DFT results

compound; symmetry; system; method; result
TaGeNi₁₂Ga₂; I4/mmm, No. 139; -1.5% (001) biaxial strain; r2SCAN; "density of states within about 0.4 eV of the Fermi level 0.728 states/eV per atom; energy relative to the unstrained cell 3.665 meV/atom; mean in-plane stress, positive in tension -3.554 GPa"
IrPd₃Ge₄ (iridium palladium germanide); Pm, No. 6; -; r2SCAN; volume 16 Å³/atom